Simulation summary

Task: estimate the DFT (r2SCAN) result for orthorhombic TaRhP [Pnma].
Answer: energy of the lowest plasmon mode 21.73 eV and width of the hyperbolic region 0.00 eV

Task: estimate the DFT (r2SCAN) result for MgZn2-type HoRe2.
Answer: energy of the lowest plasmon mode 17.06 eV